With HSE06+D3(BJ), we obtain for W3MoS3Se5 (space group P3m1) (at 3 GPa) a lowest optical-branch frequency at the BZ center (negative for an imaginary mode) of 27.88 1/cm.
With HSE, we obtain for AlIn3PSb3 (space group Amm2) a lowest optical-branch frequency at the BZ center (negative for an imaginary mode) of 39.00 1/cm.
Calculations on Au2RhLu (space group P4/mmm) with r²SCAN yield a lowest optical-branch frequency at the BZ center (negative for an imaginary mode) of 94.18 1/cm.
With r2SCAN+D3(BJ), we obtain for WSSe (space group R3m) ((0001) biaxial strain, ε∥ = +1.5%, ε⊥ = 0) a lowest optical-branch frequency at the BZ center (negative for an imaginary mode) of 202.7 1/cm.
Calculations on BiAuKRb (space group Ama2) with r²SCAN yield a lowest optical-branch frequency at the BZ center (negative for an imaginary mode) of 28.42 1/cm.
With vdW-DF2, we obtain for CdNa2SbH (space group P4/mmm) a lowest optical-branch frequency at the BZ center (negative for an imaginary mode) of -170.8 1/cm.
Calculations on Ni2ZrSi2 (space group I4/mmm) ((110) biaxial strain, ε∥ = -2.25%, ε⊥ = 0) with GGA-PBEsol yield a lowest optical-branch frequency at the BZ center (negative for an imaginary mode) of 179.1 1/cm.
With HSE, we obtain for GaCuPdIr (space group F-43m) (biaxially strained by +1% in the (001) plane) a lowest optical-branch frequency at the BZ center (negative for an imaginary mode) of 144.7 1/cm.
With SevenNet-0 (machine-learned potential), we obtain for Mg6SnPbNF (space group F-43m) a lowest optical-branch frequency at the BZ center (negative for an imaginary mode) of -63.57 1/cm.
With GGA-PBEsol, we obtain for Mg3Zn2S3Se2 (space group R3m) a lowest optical-branch frequency at the BZ center (negative for an imaginary mode) of 32.19 1/cm, an average ε∞ of 5.271, an isotropically averaged refractive index n(λ → ∞) of 2.296 and an extraordinary minus ordinary refractive index of -0.081.
Calculations on CdPt3 (space group P4/mmm) with GGA-PBEsol yield a lowest optical-branch frequency at the BZ center (negative for an imaginary mode) of 69.23 1/cm, a ρph(300 K) in the ab plane of 10.94 μΩ·cm, a ρc (phonon-limited, 300 K) of 29.65 μΩ·cm, an e-ph coupling constant of 0.417 and an electron mean free path at room temperature of 7.337 nm.
Calculations on AlTl2KF6 (space group Fm-3m) with GGA-PBEsol yield a lowest optical-branch frequency at the BZ center (negative for an imaginary mode) of -63.36 1/cm, an average ε∞ of 2.876, an isotropically averaged refractive index n(λ → ∞) of 1.696 and an extraordinary minus ordinary refractive index of 0.000.